{"formula": "TaWIr2", "sg": "#123", "xc": "DFT (r2SCAN)", "mean imaginary dielectric constant ε₂ due to interband transitions at wavelengths of 800 to 2500 nm": 14}
{"formula": "ScGa2Ge", "sg": "P4/mmm", "xc": "DFT (r2SCAN)", "Vzz(Sc) [×10²¹ V/m²]": 0.70, "EFG asymmetry parameter η at the Sc site": 0.00, "magnitude of CQ(Sc) [MHz]": 3.71, "frequency of the uppermost Sc NQR line [MHz]": 0.795, "Vzz(Ga) [×10²¹ V/m²]": 4.66, "EFG asymmetry parameter η at the Ga site": 0.65}
{"formula": "RaAg6Se4", "sg": "#139", "xc": "DFT (r2SCAN)", "ε1 at 633 nm": 10, "ε″(633 nm)": 5.7}
{"formula": "Tl2CeAcS4", "sg": "#10", "xc": "r²SCAN+rVV10", "E_hull [meV atom⁻¹]": 29, "atomisation energy per atom [eV/atom]": 4.84, "ρ [g/cc]": 6.36}
{"formula": "La5Rh2Ge5", "sg": "#12", "xc": "DFT (r2SCAN)", "number of 5d electrons per lanthanum atom in filled states": 2.0, "occupied La 5d band centre relative to EF [eV]": -2.18, "number of 4f electrons per lanthanum atom in filled states": 0.2, "occupied La 4f band centre relative to EF [eV]": -1.34, "number of 4d electrons per rhodium atom in filled states": 8.3, "occupied Rh 4d band centre relative to EF [eV]": -2.43}
{"formula": "NiPdO3", "sg": "#15", "xc": "r²SCAN+U", "bandgap pressure coefficient αP [meV/GPa]": 0.8, "computed bandgap volume deformation potential αV [eV]": -0.12, "computed logarithmic volume derivative of the minimum direct bandgap [eV]": 0.27, "d(log moment)/d(log volume)": 0.10, "bulk modulus [GPa]": 145}
{"formula": "PrCuCd", "sg": "#189", "xc": "DFT (r2SCAN)", "volume-specific absorption cross-section σ_abs/V of a small sphere in H₂O (400–700 nm) [μm²/μm³]": 20, "volume-specific absorption cross-section σ_abs/V of a small sphere in H₂O (700–1350 nm) [μm²/μm³]": 6.7}
{"formula": "NaGdAs2O7", "sg": "#5", "xc": "DFT (r2SCAN)", "Vzz(Na) [×10²¹ V/m²]": 1.41, "EFG asymmetry parameter η at the Na site": 0.39, "magnitude of CQ(Na) [MHz]": 3.55, "frequency of the uppermost Na NQR line [MHz]": 1.82, "Vzz(Gd) [×10²¹ V/m²]": 6.09, "EFG asymmetry parameter η at the Gd site": 0.27}